{"compound": "orthorhombic La2Hf", "space_group": "Immm", "method": "r²SCAN", "atomic volume [Å^3/atom]": 30}
{"compound": "orthorhombic Mg2InCuAl3Ge2", "space_group": "Amm2", "method": "r²SCAN+SOC", "electronic DOS in a window of about ±0.4 eV centered on the Fermi energy [states/eV per atom]": 0.293, "formation energy referenced to the P-62m phases of Mg3CuAl3Ge2 and In3CuAl3Ge2 [meV per atom]": 17.61}
{"compound": "orthorhombic ordered MoS0.5Se1.5", "space_group": "Pmm2", "system": "Mo-site Cr (Cr_Mo) (site 3 of 4), sublattice concentration 1/8", "method": "RS-DDH", "calculated widest gap in the density of states around EF [eV]": 0.873, "calculated E_gap (HOMO-LUMO) [eV]": 0.873}
{"compound": "monoclinic ordered Ge0.7Si0.3", "space_group": "Cm", "system": "Si-site B (B_Si) (site 1 of 3), sublattice concentration 1/9", "method": "LDA", "calculated widest gap in the density of states around EF [eV]": 0.294, "calculated E_gap (HOMO-LUMO) [eV]": 0.000}